DFT results

At the r²SCAN+rVV10 level, the reaction SiHCl3(g) → SiHCl2* + Cl* (dissociative adsorption) at two top atoms that surface each other across a trough (bare Si and bare Si) on Si(110) with H termination away from the reaction site (1.25 nm² cell) (remark: not checked against measurements) shows an adsorption energy prior to reaction, negative for binding of -0.30 eV and an energy of the product relative to the separated reactants of -2.18 eV.
At the ωB97M-V//r²SCAN+rVV10 level, the reaction O-H* + SiH(NMe2)3 → O-Si(NMe2)3* + H2 (first ligand exchange) on α-cristobalite SiO2(101) with single silanols (one OH per surface Si) at 4.9 per nm² (1.63 nm² cell) (remark: not checked against measurements) shows an adsorption energy prior to reaction, negative for binding of -0.98 eV, a reaction energy ΔE, separated reactants → separated products of -1.88 eV, a pre-desorption reaction energy, from separated reactants to adsorbed products of -1.94 eV and a product desorption energy of 0.06 eV.